transition-state theory on RPBE predicts that a single Ir adatom on a monolayer of Ir adopting the in-plane lattice of Cu(111) (remark: not checked against measurements; the adatom is partly embedded, or the surface buckles under it; the added element's arrangement is assumed; the prefactor is assumed, and may be tenfold off) has a surface-diffusion hop rate per path, lowest-barrier direction, 25 °C of 2.5e+06 s⁻¹, a surface-diffusion hop rate per path, lowest-barrier direction, 100 °C of 6.1e+07 s⁻¹, a surface-diffusion hop rate per path, lowest-barrier direction, 250 °C of 2.5e+09 s⁻¹ and a surface-diffusion hop rate per path, lowest-barrier direction, 400 °C of 2.1e+10 s⁻¹.